{"compound": "Cu2SnSiO6", "space_group": "Pmm2", "method": "r2SCAN meta-GGA", "remark": "not the ground state; doubtful: it relaxed to a cell whose proportions differ from the given one's by over 8%", "net magnetic moment μ [Bohr magnetons per atom]": 0.20}
{"compound": "AgCo4Nb", "space_group": "F-43m, no. 216", "method": "r2SCAN meta-GGA", "remark": "doubtful", "net magnetic moment μ [Bohr magnetons per atom]": 0.97}
{"compound": "IrO6RhSr", "space_group": "P312, no. 149", "method": "DFT (PBEsol)", "net magnetic moment μ [Bohr magnetons per atom]": 0.16}
{"compound": "Cl6Cs2FeNa double perovskite", "system": "[001], [110] shear strain component = +2.25%", "method": "PBEsol+U", "net magnetic moment μ [Bohr magnetons per atom]": 0.50}
{"compound": "Fe3InSn2", "space_group": "P6/mmm", "method": "optPBE-vdW", "remark": "not the ground state", "net magnetic moment μ [Bohr magnetons per atom]": 0.93}
{"compound": "AlGaNi2", "space_group": "P4/mmm, no. 123", "system": "lattice fixed to that of Pd2AlGa", "method": "r2SCAN+rVV10", "net magnetic moment μ [Bohr magnetons per atom]": 0.00}
{"compound": "Al2RhTi", "space_group": "I4/mmm, no. 139", "system": "pressurized to 4.5 GPa", "method": "TPSS", "net magnetic moment μ [Bohr magnetons per atom]": 0.32}
{"compound": "CuBrCl", "space_group": "P21/m", "method": "r2SCAN+D3(BJ)", "remark": "doubtful", "net magnetic moment μ [Bohr magnetons per atom]": 0.33}